We ran PBEsol on HSE06 geometries on Ir on the Hf site in m-HfO2 (charge 0, spin 1/2, about C1 symmetry, nucleus: Hf with 7 O at 2.04 to 2.22 Å, 3.18 Å from the atom with the most spin) and found that its net spin on the atom (in its Voronoi cell) is 0.003 electrons.
When an Au–In defect pair (Au_Si–In_Si) in Si (charge -1, spin 1/2, about Cs symmetry, nucleus: In with 3 Si at 2.53 to 2.54 Å and 1 Au at 2.74 Å, part of the defect, 3.84 Å from the atom with the most spin) is calculated with DD-PBE0 on HSE06 geometries, the net spin on the atom (in its Voronoi cell) is 0.009 electrons.
When a Si–O defect pair (Si_C–O_i) in 4H-SiC (4H polytype, charge -1, spin 1/2, on the hexagonal site of C, about Cs symmetry, nucleus: Si with 4 C at 1.88 to 1.89 Å, 4.89 Å from the atom with the most spin) is calculated with HSE (remark: this charge is never the stable one), the net spin on the atom (in its Voronoi cell) is 0.017 electrons, the net s spin on the atom (in its PAW sphere) is 0.003 electrons, the net p spin on the atom (in its PAW sphere) is 0.005 electrons and the net d spin on the atom (in its PAW sphere) is 0.003 electrons.
We ran r2SCAN on HSE06 geometries on a W–H defect pair (W_Hf–H_i) in HfZrO4 (space group Pc, No. 7) (polar orthorhombic phase, Hf and Zr in alternate (001) planes, charge +1, spin 1, about C1 symmetry, nucleus: O with 1 W at 2.07 Å, 2 Zr at 2.15 to 2.28 Å and 1 Hf at 2.23 Å, 2.07 Å from the atom with the most spin) and found that its net spin on the atom (in its Voronoi cell) is 0.070 electrons.